formula	case	method	remark	segregation energy E_seg (zero: solute substituting in bulk Al3Sc, negative: bound) [eV]
S on the Al sublattice at the Σ5 (310)[001] symmetric tilt GB of Cu3Au-type Al3Sc	substitutional at the most compressed Al site, one solute per 1.06 nm²	r²SCAN	not checked against measurements	-1.23